Calculated properties

Zr3Fe4Ge2Si2 (space group Immm)
functional: r²SCAN
average Zr Bader charge: 1.54 e
average Fe Bader charge: -0.18 e
average Ge Bader charge: -1.23 e
average Si Bader charge: -0.73 e

rhombohedral Ag3SI (space group R3, no. 146)
functional: r2SCAN shifted to the HSE06 gap
real part of the refractive index at 589 nm with the electric field perpendicular to c: 2.98
refractive index nc at 589 nm: 3.03

monoclinic Cs3Sm2TmSe6 (space group C2/m, no. 12)
functional: r2SCAN+rVV10 shifted to the HSE06 gap
remark: 4f levels left out
photon energy at which the direct absorption coefficient reaches 1 μm⁻¹: 3.24 eV
calculated blueshift of the absorption onset from the bandgap: 0.68 eV
photon energy at which the direct absorption coefficient reaches 10 μm⁻¹: 3.33 eV
direct-transition absorption coefficient α(589 nm): 0.00 per μm
photovoltaic efficiency limit of a 0.5 μm film from direct optical transitions: 2.1 %

hexagonal Sr2Pd3In (space group P6_3/mmc, no. 194)
functional: r²SCAN
ωp: 3.93 eV
√⟨v_F²⟩: 5.10 ×10⁵ m/s
resistivity–mean free path product (ρλ): 17.8 ×10⁻¹⁶ Ω m²
ωp,min: 3.35 eV
largest principal plasma frequency: 4.89 eV
resistivity–mean free path product along the best axis: 13.1 ×10⁻¹⁶ Ω m²

tetragonal Hf2MoRu (space group P4/mmm, no. 123)
functional: r²SCAN
average Hf Bader charge: 1.29 e
average Mo Bader charge: -0.94 e
average Ru Bader charge: -1.65 e

orthorhombic RbZnMoF6 (space group Imma, no. 74)
functional: r2SCAN+U
calculated smallest direct gap: 3.70 eV

BaPbAl4O8 (space group Imm2)
functional: HSE
calculated band-gap energy: 5.7 eV

rhombohedral BiNi2InO6 (space group R3, no. 146)
functional: r2SCAN+U
Ni spin moment magnitude (with SOC): 1.67 μB

hexagonal YNb6Sn6 (space group P6/mmm, no. 191)
functional: r²SCAN
optical reflectivity R at 450 nm: 46 %
optical reflectivity R at 550 nm: 48 %
optical reflectivity R at 633 nm: 51 %
optical reflectivity R at 650 nm: 52 %

tetragonal Ta4RhSi (space group P4/mcc, no. 124)
functional: r²SCAN
mean Ta Bader volume: 16.2 Å³
mean Rh Bader volume: 17.9 Å³
mean Si Bader volume: 16.8 Å³

monoclinic Ca2La2RhPt2 (space group C2/m, no. 12)
functional: r²SCAN
g(EF): 0.60 per eV per atom

monoclinic RbNa2Mn3(P2O7)2Cl (space group C2/c, no. 15)
functional: r2SCAN+U
conduction-band effective mass: 0.49 m0